DFT results

- bare monoclinic HfO2(001), surface Hf atom (bonded to 4 O, and to O of the adsorbate; 0.9 Å below the adsorbate-free surface's top heavy atom) beside reacted Si(OEt)4 (split into C6H15O3Si (on Hf and O) and C2H5O (on Hf)), coverage 0.95 per nm²: r2SCAN ΔSCF on r2SCAN+rVV10 geometries (remark: its lab check passed, but had no case like this; the surface is metastable, as it has a lower form; its calibration, in a metal, may not carry over; other products may be lower; less sure for a transition metal in a compound) Hf 4f7/2 binding energy (referenced to the vacuum level of the adsorbate-free surface, calibrated to one measured line) 22.32 eV